Task: estimate the r²SCAN+rVV10 result for wurtzite GaN alloyed with Ca and Zr at 16.7% and 16.7% of the cation sites, respectively ((0001) growth plane, 0% biaxial strain, disorder represented by a single quasi-random Ga32Ca8Zr8N48 supercell).
Answer: mean Z*⊥(Ga), perpendicular to c 2.73 e, mean Born dynamical charge of Ga along [0001] or [001] (c axis) 2.81 e, mean Z*⊥(Ca), perpendicular to c 2.20 e, mean Born dynamical charge of Ca along [0001] or [001] (c axis) 2.31 e, mean Z*⊥(Zr), perpendicular to c 3.81 e and mean Born dynamical charge of Zr along [0001] or [001] (c axis) 4.11 e